First-principles data

Compound & Symmetry & System & Theory & Remark & Bulk elastic modulus [GPa] & measured \\
\hline
Al$_3$SbAs$_2$ & P3m1 & - & PET-OMAD-S (machine-learned potential) & - & 61 & - \\
MoNbSe$_2$S$_2$ & Cm & 1:1 superlattice & GFN1-xTB (tight binding) & - & 64 & - \\
MoWSe$_2$S$_2$ & P$\bar{6}$m2 & 2:2 superlattice & PBE+D3(BJ) & - & 60 & - \\
RhCo & P4/mmm & 1:1 superlattice & PET-OMat-S (machine-learned potential) & - & 68 & - \\
ZnMgHg$_2$Se$_2$Te$_2$ & Pmm2 & 1:1 superlattice & PET-OMAD-S (machine-learned potential) & - & 46 & - \\
cubic BaCl$_2$ & Fm$\bar{3}$m & - & LDA & - & 40 & BaCl2 (Pnma): bulk modulus 47.2 GPa \\
In$_4$AsPSb$_2$ & Pc & 2:2 superlattice & SevenNet-0 (machine-learned potential) & - & 38 & - \\
SnZn$_2$Ru$_4$Ge & P4/mmm & 1:1 superlattice & PET-OMat-S (machine-learned potential) & - & 178 & - \\
Zn2GeSe2S2 & Fmm2 & 1 + 1 superlattice & PET-MAD-S 1.6+D3(BJ) (machine-learned potential) & - & 46 & - \\
MnFeS2O8 & Amm2 & 2 + 2 superlattice & MACE-MPA-0 (machine-learned potential) & - & 61 & - \\
ZnHgTeSe & R3m & - & SevenNet-l3i5 (machine-learned potential) & - & 38 & - \\
Ta$_2$TiHfN$_4$ & Pmm2 & 1:1 superlattice & PET-MAD-S 1.6 (machine-learned potential) & - & 257 & - \\
Zn$_2$HgCdSe$_2$Te$_2$ & Pc & 2:2 superlattice & Stillinger-Weber (force field) & - & 54 & - \\
Ta$_4$CN$_2$ & I$\bar{4}$m2 & - & PET-OMat-S (machine-learned potential) & - & 305 & - \\
Ti$_2$ZrHfSi$_2$Ge$_2$ & Pm & 1:1 superlattice & PET-OMAD-S (machine-learned potential) & - & 135 & - \\
Li$_4$TeSeO$_6$ & P1 & 1:1 superlattice & SevenNet-0 (machine-learned potential) & - & 39 & - \\
B3 AlAs & - & - & PBEsol & - & 72 & bulk modulus 77 GPa (zincblende) \\
Zn$_2$Mg$_2$SSe$_2$Te & Fmm2 & 1:1 superlattice & MACE-MPA-0 (machine-learned potential) & - & 48 & - \\
BiLi$_4$Ag$_2$Sb & P4/nmm & 2:2 superlattice & PET-MAD-S 1.6 (machine-learned potential) & - & 37 & - \\
Li2Cu2TiS4 & Cm & 2 + 2 superlattice & PBE & - & 45 & - \\
Zn$_2$CdMgO$_4$ & P4/mmm & 1:1 superlattice & SevenNet-l3i5 (machine-learned potential) & - & 151 & - \\
rhombohedral In$_{2}$AlGaSb$_{4}$ & No. 160 & 1/1 SL & PBE+D3(BJ) & - & 46 & - \\
In$_2$CuAgSe$_2$S$_2$ & C2 & 1:1 superlattice & PET-OMat-S (machine-learned potential) & - & 53 & - \\
Li$_3$PSe$_2$S$_2$ & P$\bar{4}$2m & 2:2 superlattice & PET-OMAD-S (machine-learned potential) & - & 32 & - \\
NbTaCN & Pmm2 & 1:1 superlattice & MACE-MPA-0 (machine-learned potential) & - & 316 & - \\
GaAlCO & R3m & 1:1 superlattice & MACE-MPA-0 (machine-learned potential) & - & 108 & - \\
3R-MoSSe & R3m & - & LDA & - & 62 & - \\
TaLiNCl & P$\bar{6}$m2 & - & PET-MAD-S 1.6 (machine-learned potential) & - & 76 & - \\
Zr$_2$Hf$_2$CN$_3$ & Cm & 4:4 superlattice & PET-OMAD-S (machine-learned potential) & - & 242 & - \\
Sb$_2$SSeI$_2$ & Pmn2$_1$ & - & PET-MAD-S 1.6+D3(BJ) (machine-learned potential) & - & 20 & - \\
PtPdTe$_2$Se$_2$ & P3m1 & 1:1 superlattice & SevenNet-l3i5 (machine-learned potential) & doubtful: it relaxed to a cell whose proportions differ from the given one's by over 8% & 31 & - \\
rhombohedral In$_{2}$AlGaO$_{6}$ & No. 146 & 1/1 SL & PBE & - & 162 & - \\